DFT results

Compound  Symmetry  System  Method  Remark  Result
KMgPCl6  P312  -  SevenNet-0+D3(BJ) (machine-learned potential)  -  average volume per atom 26.4 Å³/atom
ordered CoPSe₀.₂₅S₀.₇₅  R3  (101̄0) biaxial strain, ε = +2.4%  PBEsol  without LO-TO splitting  ω_max(Γ) 453 cm^-1
Ru₇Pd  Im3̄m  -  PET-OMat-S (machine-learned potential)  -  min. optical phonon freq. at Γ (imag. as negative) -240.4 cm^-1
YInCu  I4mm  -  HSE06  -  E_form -0.30 eV/atom
ordered AlP₀.₅As₀.₃₇₅Sb₀.₁₂₅  P3m1  -0.75% [112̄0] uniaxial strain  r2SCANh  -  calculated direct gap Eg,dir 1.391 eV
Sn₂ZnO₃  C2/m  -  HSE06  doubtful  calculated band gap 0.28 eV
SrCaPt2Ga  Imm2  -  r2SCAN  -  E_form -0.96 eV/atom
ScNiAs  F4̄3m  -  PET-OMat-S (machine-learned potential)  -  B0 106 GPa